CsCaAt3 in Cmcm, no. 63 was studied in DFT (r2SCAN), where its heat of formation equals -1.87 eV/atom.
Within DFT-PBEsol, a silicon dopant on a bismuth site in Ce3Pt3Bi4 in I-43d, no. 220 (1/16 substitution) is found to have a unit cell dimension a of 9.888 Å, an average bond length at the dopant site (3 nearest neighbors) of 2.374 Å and a change in average atomic volume of -0.609 %.